Simulation summary

## platinum gallium phosphide Pt5GaP (P4/mmm, tetragonal)
r²SCAN results
magnetic moment: 0.00 Bohr magnetons per atom

## scandium chloride Sc7Cl12 (R-3, rhombohedral)
r²SCAN results
magnetic moment: 0.00 Bohr magnetons per atom